DFT results

Ru_Ti in TiSi2(111) (C54 phase, Si-terminated, site depth 1.8 Å), axes chosen so that a < b < c by rev-vdW-DF2 (remark: the clean surface is partly reconstructed) → Ru height above the topmost atoms of the clean surface -2.13 angstrom, off-site relaxation distance of ruthenium 0.37 angstrom, d_min(Ru–Si) 2.43 angstrom, Bader charge on Ru -0.74 e, maximum host-atom displacement 0.24 angstrom
W(110) with one W atom 4.4 Å below the surface replaced by Ru by rev-vdW-DF2 → Ru height above the topmost atoms of the clean surface -4.42 angstrom, off-site relaxation distance of ruthenium 0.00 angstrom, d_min(Ru–W) 2.76 angstrom, Bader charge on Ru -0.65 e, maximum host-atom displacement 0.04 angstrom
Ru in place of one Ni atom 3.4 Å below the ferromagnetic Ni(100) surface by rev-vdW-DF2 → Ru height above the topmost atoms of the clean surface -3.43 angstrom, off-site relaxation distance of ruthenium 0.01 angstrom, d_min(Ru–Ni) 2.48 angstrom, Bader charge on Ru -0.03 e, change in the slab's magnetic moment -0.3 μB, maximum host-atom displacement 0.06 angstrom
Al3Sc(111) slab with one Ru atom substituted at the Al site 2.5 Å below its Al/Sc-terminated surface by rev-vdW-DF2 → Ru height above the topmost atoms of the clean surface -2.54 angstrom, off-site relaxation distance of ruthenium 0.06 angstrom, d_min(Ru–Sc) 2.78 angstrom, d_min(Ru–Al) 2.79 angstrom, Bader charge on Ru -1.99 e, maximum host-atom displacement 0.14 angstrom